1. wurtzite GaN (space group P6_3mc), complex of a substitutional manganese impurity at the gallium site and a missing gallium atom (Mn_Ga–v_Ga), charge +2, spin 5/2, about Cs symmetry, nucleus: Ga with 4 N at 1.93 to 1.95 Å, 5.17 Å from the atom with the most spin: PBEsol on HSE06 geometries (remark: a state with opposed spins is lower; the ground state is unsure; not a gapped ground state in this method; the isotropic part lacks core polarization) ⁶⁹Ga isotropic hyperfine coupling -18.1 MHz, anisotropic part (A∥ − a_iso)/2 of the ⁶⁹Ga hyperfine interaction 0.43 MHz